HSE06 run on V_Ga near the SiO2/GaN interface on the polar faces of GaN, depth 6.0 Å in GaN, interface 1 = Ga-polar (0001) GaN meeting SiO2, 4 N nearest neighbours (remark: one site in one model; the defect moves or rebonds away from this site; not converged with the cell's size; an unsure charge correction; this method missed its lab check) finished: thermodynamic transition level ε(+3/0) relative to the valence band maximum of amorphous SiO2 = 2.12 eV, CTL (+3/0) depth below the a-SiO2 CBM = 5.35 eV
HSE06 run on interstitial C near the interface of nitrided SiO2 on the polar faces of 4H-SiC, 0.4 Å into the 4H-SiC from interface 1, the Si face, (0001), of 4H-SiC against nitrided SiO2, bonded to 4 Si at charge +2, bonded to 4 Si at charge -2 (remark: one site in one model; the defect moves or rebonds away from this site; this method missed its lab check) finished: thermodynamic transition level ε(0/-1) relative to the valence band maximum of amorphous SiO2 = 4.67 eV, CTL (0/-1) depth below the a-SiO2 CBM = 2.80 eV, E(-1/-2) − E_V in terms of the 4H-SiC valence band edge = 2.77 eV, (-1/-2) level below E_C of 4H-SiC = 0.37 eV, thermodynamic transition level ε(-1/-2) relative to the valence band maximum of amorphous SiO2 = 5.28 eV, CTL (-1/-2) depth below the a-SiO2 CBM = 2.19 eV
HSE06 run on substitutional indium (In_Si) near the interface in an amorphous SiO2-on-InGaZnO4 stack, both layers amorphous, site in the amorphous SiO2 film, 1.4 Å off interface 1, CN = 4 (O) (remark: one site in one model; this method missed its lab check) finished: thermodynamic transition level ε(0/-1) relative to the valence band maximum of amorphous SiO2 = 1.15 eV, CTL (0/-1) depth below the a-SiO2 CBM = 6.32 eV
HSE06 run on an N vacancy near the interface of SiO2 on the polar faces of Al0.25Ga0.75N, 3.2 Å into the Al0.25Ga0.75N from interface 2, the N face, (000-1), of Al0.25Ga0.75N against SiO2, at a site bonded to 2 Al + 2 Ga (remark: one site in one model; includes a wider rearrangement of the stack; not converged with the cell's size; this method missed its lab check) finished: thermodynamic transition level ε(+1/0) relative to the valence band maximum of amorphous SiO2 = 4.54 eV, CTL (+1/0) depth below the a-SiO2 CBM = 2.93 eV, thermodynamic charge transition level ε(0/-1) referenced to the Al0.25Ga0.75N valence band maximum = 3.64 eV, depth of the (0/-1) level below the Al0.25Ga0.75N conduction band minimum = 0.08 eV, thermodynamic transition level ε(0/-1) relative to the valence band maximum of amorphous SiO2 = 4.56 eV, CTL (0/-1) depth below the a-SiO2 CBM = 2.91 eV